Compound  Symmetry  System  Functional  Remark  Result
SnSi4Ge2C  Cm  -4.5% biaxial strain in the (001) plane  r²SCAN  doubtful  strain energy 38.51 meV per atom
rhombohedral Be<sub>5</sub>STe<sub>4</sub>  R3m, no. 160  biaxial ε<sub>∥</sub> = +1%, (10-10) plane  r²SCAN  -  strain energy 1.834 meV per atom; direction-averaged in-plane stress σ<sub>ip</sub> (positive for tension) 1.378 GPa
rhombohedral Ga<sub>2</sub>NP  R3m, no. 160  uniaxially strained by -2% along [1-100]  PET-MAD-S 1.6 (machine-learned potential)  -  strain energy 3.115 meV per atom; σ<sub>uniaxial</sub> (tensile > 0) -3.256 GPa
delafossite YCuO<sub>2</sub>  R-3m, no. 166  biaxial ε<sub>∥</sub> = +2%, (11-20) plane  r2SCAN+SOC  -  strain energy 9.899 meV per atom; direction-averaged in-plane stress σ<sub>ip</sub> (positive for tension) 5.096 GPa